{"formula": "H diffusion along the bcc Mo Σ3[11̄0](112) STGB", "xc": "r2SCAN meta-GGA", "remark": "this method missed its lab check", "activation enthalpy of diffusion in the [11̄0] direction, including any defect formation enthalpy [eV]": 0.46, "activation enthalpy of diffusion in the [111̄] direction, including any defect formation enthalpy [eV]": 0.51, "minimum activation energy over directions, referenced to bulk diffusion [eV]": 0.29, "Q_gb,min − Q_bulk + E_seg [eV]": -0.27}
{"formula": "migration of chlorine in the plane of the coincidence interface between Rh(111) and the Ti-terminated (111) face of TiN", "case": "matched at 16:13 surface cells, rotated by 13.9°, TiN strained by -0.4% and -0.4%", "xc": "DFT (PBEsol)", "remark": "the same calculation in r2SCAN missed its lab check; an idealized interface", "activation enthalpy of diffusion in the [1̄01] direction, including any defect formation enthalpy [eV]": 3.00, "activation enthalpy of diffusion in the [12̄1] direction, including any defect formation enthalpy [eV]": 3.00, "minimum activation energy over directions, referenced to bulk diffusion [eV]": -0.18, "Q_gb,min − Q_bulk + E_seg [eV]": -1.09}